PET-OMat-S (machine-learned potential) predicts that Zr2TaNbN4 [P-6m2] has a shear modulus (VRH average) of 147.5 GPa, a Young's modulus E in the Hill approximation of 376.5 GPa, a stiffness matrix element C11 of 506.4 GPa, a stiffness matrix element C12 of 177.8 GPa, a stiffness matrix element C13 of 161.1 GPa and a stiffness matrix element C33 of 514.7 GPa. PET-OMat-S (machine-learned potential) predicts that monoclinic Sn<sub>4</sub>GeSi<sub>7</sub> [Cm] has a shear modulus (VRH average) of 34.28 GPa, a Young's modulus E in the Hill approximation of 85.80 GPa, a ν<sub>VRH</sub> of 0.251, an estimated Vickers hardness (empirical correlation) of 5.177 GPa, a polycrystalline longitudinal sound velocity of 5.050 km/s and a v<sub>t</sub> (polycrystal) of 2.911 km/s. SevenNet-l3i5 (machine-learned potential) predicts that orthorhombic SnNaS<sub>2</sub> [Imma] has a shear modulus (VRH average) of 23.76 GPa, a Young's modulus E in the Hill approximation of 60.42 GPa, a highest Gamma-point phonon wavenumber of the calculated cell of 252.6 cm⁻¹, a total energy with respect to the R-3m-ordered phase of -24.37 meV per atom, a ν<sub>VRH</sub> of 0.272 and a polycrystalline longitudinal sound velocity of 4.458 km/s. MACE-MPA-0 (machine-learned potential) predicts that tetragonal Ga<sub>5</sub>N<sub>2</sub>P<sub>2</sub>As [I-4m2] has a shear modulus (VRH average) of 33.22 GPa, a Young's modulus E in the Hill approximation of 87.12 GPa, a stiffness matrix element C11 of 124.9 GPa, a stiffness matrix element C12 of 42.70 GPa, a stiffness matrix element C13 of 61.49 GPa and a stiffness matrix element C33 of 111.0 GPa.